Computed values

A (100) film of Ca2AlF8 (about 13 Å thick (on the ordered crystal's own axes), with Ba for the outermost Ca) was studied in HSE06 (remark: doubtful: the cells may differ in a second way, such as a distortion that only some of them made, so their differences needn't come from the stated change), where its density of electronic states g(E) within roughly 0.2 eV on either side of the Fermi level equals 0.488 states/eV per atom. Within r²SCAN+SOC, a (100)-oriented La1 Mg2 Pt2 surface (space group I4/mmm, No. 139) (d_slab = 10.2 Å) (remark: doubtful) is found to have a density of electronic states g(E) within roughly 0.2 eV on either side of the Fermi level of 0.368 states/eV per atom. Ge1 Ir1 Mg1 Ru1 (space group F-43m, No. 216) was studied in WC, where its density of electronic states g(E) within roughly 0.2 eV on either side of the Fermi level equals 0.409 states/eV per atom and its average electron speed at the Fermi level equals 6.226 10⁵ m/s. Within HSE06, a (010)-oriented slab of Ru1 Ta1 (roughly 10 Å in thickness, outermost Ru sites occupied by Ni) is found to have a density of electronic states g(E) within roughly 0.2 eV on either side of the Fermi level of 0.886 states/eV per atom. Within rev-vdW-DF2, Ti5In (space group P-62m) is found to have a density of electronic states g(E) within roughly 0.2 eV on either side of the Fermi level of 0.956 states/eV per atom. Within HSE06, the (110) surface of Sn (space group Pa-3) (4.2 Å film) is found to have a density of electronic states g(E) within roughly 0.2 eV on either side of the Fermi level of 0.520 states/eV per atom. a (010)-oriented P2 Sc3 surface (space group Pnma, No. 62) (d_slab = 3.7 Å) was studied in r²SCAN+D3(BJ)-ATM, where its density of electronic states g(E) within roughly 0.2 eV on either side of the Fermi level equals 1.383 states/eV per atom. Within rev-vdW-DF2, a (11-20) film of BaPdAs (about 9 Å thick) is found to have a density of electronic states g(E) within roughly 0.2 eV on either side of the Fermi level of 0.745 states/eV per atom.